HSE predicts that the F_O–O_N pair in sinoite (disilicon dinitride oxide) (charge +1, spin 1/2, about C1 symmetry, nucleus: N with 3 Si at 1.71 to 1.74 Å, 1.71 Å from the atom with the most spin) (remark: this charge is never the stable one) has a smallest-magnitude principal value of the ¹⁴N hyperfine tensor of 19.8 MHz, a principal component of A(¹⁴N) with the second-largest magnitude of 20.0 MHz, an A(¹⁴N) principal value (largest in magnitude) of 27.0 MHz and a core spin-polarisation contribution to the ¹⁴N Fermi contact term of -1.69 MHz.

HSE gives the C_B–Si_B pair in hexagonal boron nitride (at the measured lattice, charge +1, spin 1/2, about C1 symmetry, nucleus: N with 2 B at 1.41 to 1.44 Å and 1 Si at 1.68 Å, 1.68 Å from the atom with the most spin) a smallest-magnitude principal value of the ¹⁴N hyperfine tensor of 12.7 MHz, a principal component of A(¹⁴N) with the second-largest magnitude of 13.1 MHz, an A(¹⁴N) principal value (largest in magnitude) of 23.8 MHz and a core spin-polarisation contribution to the ¹⁴N Fermi contact term of -3.23 MHz.

HSE gives Y on Al's site next to a vacancy of N in wurtzite AlN in P63mc (charge 0, spin 1/2, about Cs symmetry, nucleus: N with 4 Al at 1.87 to 1.89 Å, 4.18 Å from the atom with the most spin, mean of 2 alike) a smallest-magnitude principal value of the ¹⁴N hyperfine tensor of 7.14 MHz, a principal component of A(¹⁴N) with the second-largest magnitude of 7.27 MHz, an A(¹⁴N) principal value (largest in magnitude) of 10.5 MHz and a core spin-polarisation contribution to the ¹⁴N Fermi contact term of -0.82 MHz.

HSE predicts that Pd on Ga's site in wurtzite GaN in P63mc (charge -1, spin 1, about Cs symmetry, nucleus: N with 3 Ga at 1.90 to 1.91 Å and 1 Pd at 2.14 Å, 2.14 Å from the atom with the most spin) has a smallest-magnitude principal value of the ¹⁴N hyperfine tensor of 11.2 MHz, a principal component of A(¹⁴N) with the second-largest magnitude of 12.2 MHz, an A(¹⁴N) principal value (largest in magnitude) of 27.2 MHz and a core spin-polarisation contribution to the ¹⁴N Fermi contact term of -5.37 MHz.